Computed values

Crystal & Space group & Functional & Bulk modulus [GPa] & experiment \\
\hline
siderite (FeCO3) & R-3c & MS2, Reuss's bound, as under hydrostatic pressure & 158 & bulk modulus 117 GPa \\
chalcopyrite CuGaTe2 & I-42d & BLYP & 38 & bulk modulus 44 GPa (chalcopyrite) \\
cubic tantalum carbide & - & B3LYP & 328 & bulk modulus 283 GPa (rock salt, single crystal, from measured single-crystal elastic constants) \\
huntite-type gadolinium iron borate & - & PBE0, Reuss's bound, as under hydrostatic pressure & 174 & - \\